Simulation summary

[PBEsol ΔSCF on HSE06 geometries] a-HfO2-coated a-InGaZn4O7, O atom (bonded to 3 Hf at 2.08 to 2.10 Å; 5.4 Å into the amorphous HfO2 from the interface) in a stack (remark: atoms' shifts narrowly missed their lab check; one small model of the interface; includes this model's interface dipole): O 1s core-level shift with respect to the mean binding energy in the a-InGaZn4O7 interior = -0.41 eV, O 1s binding-energy shift in the initial-state approximation, referenced to the mean line inside the amorphous InGaZn4O7 layer = -0.79 eV, screening contribution to the O 1s binding energy shift relative to the average in the amorphous InGaZn4O7 interior = 0.38 eV
[HSE06 ΔSCF] amorphous HfO2 on amorphous In3GaZn2O8, O atom (bonded to 1 Zn at 1.94 Å and 2 Hf at 2.03 to 2.15 Å; 0.1 Å into the amorphous HfO2 from the interface) in a stack (remark: atoms' shifts narrowly missed their lab check; one small model of the interface; includes this model's interface dipole): O 1s core-level shift with respect to the mean binding energy in the a-In3GaZn2O8 interior = -0.19 eV
[PBEsol ΔSCF on r2SCAN+rVV10 geometries] bare Si(100), with buckled dimers (p(2×2)), O atom (in C5H7O; bonded to C, and to Si of the surface) of reacted acetylacetone (enol) (split into C5H7O (on Si) and OH (on Si)), coverage 0.85 per nm² (remark: not checked against measurements; other products may be lower; less sure, as electrons probably drifted into a level that the hole pulls down): O 1s XPS chemical shift from O bound to C in gas-phase acetylacetone (Hacac) = 0.35 eV
[HSE06 ΔSCF on r2SCAN geometries] amorphous indium-zinc oxide (1:1 In:Zn), O atom (neighbours Zn at 1.91 Å (which has 4 O), In at 2.15 Å (5 O), In at 2.19 Å (6 O), In at 2.20 Å (6 O)), undefected host, quenched structure no. 3 (remark: not checked against measurements; a learned potential made the glass): O 1s core-level binding energy shift relative to the O average in the defect-free film = 0.25 eV
[HSE06 ΔSCF on r2SCAN geometries] amorphous phase of In-Ga-Zn-O with 3:1:1 cation stoichiometry, O atom (neighbours Ga at 1.86 Å (which has 4 O), In at 2.09 Å (5 O), In at 2.17 Å (6 O), In at 2.60 Å (6 O)), undefected host, quenched structure no. 3 (remark: not checked against measurements; a learned potential made the glass): O 1s core-level binding energy shift relative to the O average in the defect-free film = 0.08 eV
[r2SCAN ΔSCF on r2SCAN+rVV10 geometries] pristine anatase TiO2(101), O atom (in MoO2; bonded to Mo, and to Ti of the surface) of the adsorbed product of the step MoO2Cl* → MoO2* + Cl* (earlier: MoO2Cl2 dissociates at its bond to Cl), adsorption density 0.86 nm⁻² (remark: not checked against measurements; the product may have lower forms): O 1s binding energy shift relative to O bonded to Mo in gas-phase MoO2Cl2 = -2.55 eV, O 1s BE shift, initial-state part (reference: O bonded to Mo in gas-phase MoO2Cl2) = -0.96 eV, final-state term of ΔBE(O 1s) vs. gas-phase MoO2Cl2 (reference O bonded to Mo) = -1.59 eV
[HSE06 ΔSCF on r2SCAN geometries] melt-quenched amorphous InGaZnO4 (quench rate 270 K/ps), O atom (of a hydroxyl; neighbours Zn at 2.03 Å (which has 4 O), In at 2.21 Å (6 O), In at 2.62 Å (6 O); H at 0.978 Å; 0.98 Å from the defect) at an O vacancy holding two H (charge +2; as one H on metal and a hydroxyl; the missing O was bonded to 1 In, 1 Ga and 2 Zn; nearest metals Ga at 1.8 Å, Zn at 2.1 Å, In at 2.3 Å, Zn at 2.5 Å and Zn at 3.3 Å) (remark: a learned potential made the glass; without the cell's charged background, about 0.2 eV higher per unit of positive charge): O 1s core-level binding energy shift relative to the O average in the defect-free film = 0.80 eV
[HSE06 ΔSCF on r2SCAN geometries] amorphous phase of In-Ga-Zn-O with 2:1:1 cation stoichiometry, O atom (neighbours In at 2.04 Å (which has 4 O), Zn at 2.07 Å (4 O), In at 2.10 Å (6 O), In at 2.11 Å (6 O)), undefected host, quenched structure no. 7 (remark: not checked against measurements; a learned potential made the glass): O 1s core-level binding energy shift relative to the O average in the defect-free film = 0.27 eV